Calculated properties

crystal & space group & system & functional & quadrupole coupling eQVzz/h of ²⁷Al [MHz] & net spin on the atom (in its Voronoi cell) [electrons] \\
\hline
wurtzite AlN & P63mc & Si on Al's site next to Ti on Al's site, charge 0, spin 1, about C1 symmetry, nucleus: Al with 4 N at 1.83 to 1.97 Å, 3.14 Å from the atom with the most spin & r²SCAN on HSE06 geometries & 6.02 & 0.007 \\
alpha-Al2O3 & R-3c & Mo on Al's site, charge +2, spin 1/2, about C1 symmetry, nucleus: Al with 6 O at 1.83 to 2.00 Å, 3.58 Å from the atom with the most spin & r²SCAN on HSE06 geometries & 3.05 & 0.006 \\